First-principles data

- Bi2NiTi4 (I4/mcm, No. 140): r2SCAN average volume per atom 19.4 Å3/atom
- Au3Ag2Ba (P6/mmm, No. 191): r2SCAN net magnetic moment μ 0.00 μB per atom
- ReNaF6 (P4_2/mcm, No. 132): r2SCAN (remark: the magnetic order is undecided) maximum local magnetic moment 0.91 μ_B, saturation magnetisation μ_0M_s 0.00 T, magnetic energy difference ΔE = E_other − EFM (lowest-energy other order) -1 meV per magnetic atom
- Y3Se2S (Immm, No. 71): r2SCAN minimum plasma frequency over polarization directions 3.68 eV, ratio of the second-largest to the largest principal plasma energy 0.88, total solar absorptance of a smooth, flat surface 31 %, daylight transmittance at a film thickness of 10 nm 71 %, Q_LSP (−ε′/ε″) at 633 nm 1.91, reflectivity at 633 nm 74 %
- SrPtIn2 (Cmcm): r2SCAN crystallographic density Dx 8.65 g cm⁻³, energy above the convex hull of competing phases -33 meV/atom, cohesive energy per atom 3.87 eV atom⁻¹, total DOS at the Fermi energy 0.41 per eV per atom
- Cd4Te3S (Pmm2): HSE06 theoretical Eg 1.35 eV
- NbHfC2 (R-3m, No. 166): Ziman's formula (on r2SCAN's electron-phonon coupling, with PBEsol's spin-orbit correction) relative increase in electron-phonon resistivity with temperature at room temperature in r²SCAN (spin-orbit correction included, if any) 0.444 % per K
- Ag2Mg2Li (Cmcm, No. 63): r2SCAN average volume per atom 17.8 Å3/atom
- LuB2C2 (P4/mbm, No. 127): r2SCAN shear modulus 128 GPa, E-modulus 314 GPa
- chalcopyrite AgGaSe2 (I-42d): AMSET without the carriers' screening of phonons (r2SCAN's bands fitted to HSE06's, with spin-orbit coupling) polar optical phonon (POP) fraction of intrinsic hole scattering at 600 K 93 %, ratio of the maximum p-type power factor along the best axis to the worst-axis power factor at the same carrier concentration (AMSET, 600 K) 1.1, p-type PF_max (AMSET, best axis, 600 K) 9.5 μW/(cm K²), σ (p = 10¹⁹ cm⁻³, 600 K, AMSET) 20 S/cm, AMSET-calculated mobility at 600 K for a hole concentration of 10¹⁹ cm⁻³ 13 cm² V⁻¹ s⁻¹
- La3RhSn (Pnma): r2SCAN crystallographic density Dx 6.90 g cm⁻³, cohesive energy per atom 4.90 eV atom⁻¹, total DOS at the Fermi energy 0.73 per eV per atom
- Al5Sb3Te3 (Pmm2, No. 25): HSE06 theoretical smallest direct gap 1.57 eV
- Fe2Ir (Cmcm): r2SCAN, with independent particles k_film(193 nm) 1.88, Re(ñ) of the film at 193 nm 1.16, thickness for OD 3 at 193 nm 59 nm
- TaFe4Ir (P3m1): r2SCAN shear modulus 81 GPa, E-modulus 214 GPa
- Ru2O5 (C2/c, No. 15): r2SCAN ΔE = E(FM) − E(lowest order, noncollinear included) 105 meV per magnetic atom
- Zn2Sc2O5 (R3m): r2SCAN lattice thermal conductivity κa at room temperature from r2SCAN BTE calculations 11.79 W/mK, κL along b at room temperature (r2SCAN, phonon BTE) 11.79 W/mK, κL,c(300 K) from DFT (r2SCAN) + phonon BTE 8.13 W/mK, thermal-conductivity-weighted median phonon mean free path at room temperature from r2SCAN BTE calculations 32.6 nm, average lattice thermal conductivity κL at room temperature without isotope scattering (Boltzmann transport equation, r2SCAN) 10.75 W/mK, proportion of heat-carrying phonon scattering due to four-phonon interactions in an r2SCAN BTE calculation at room temperature 8.8 %